Q: What does PET-MAD-S 1.6 (machine-learned potential) give for As1 Ga1 In1 Sb1 in Pmm2 ((001) biaxial strain, ε = +1.5%)?
A: The energy relative to the unstrained structure is 3.011 meV/atom and the mean in-plane normal stress in the tension-positive convention is 1.099 GPa.

Task: estimate the LDA result for S6 Sn2 V1 in P-3m1 ((0001) biaxial strain, ε = -1%).
Answer: near-Fermi-level density of states (DOS, window half-width ≈ 0.2 eV) 0.258 states/eV per atom, spin polarization ratio near the Fermi energy 86.74 % and maximum local spin moment 1.340 Bohr magnetons

Q: What does PBE+U give for Ba2HfMnO6 in P4/mmm?
A: The cell volume per atom is 14 Å³ per atom.

Q: What does PBE give for ordered Au<sub>2</sub>Sb<sub>0.25</sub>As<sub>0.75</sub> in Amm2?
A: The enthalpy of formation is 0.1 eV atom⁻¹.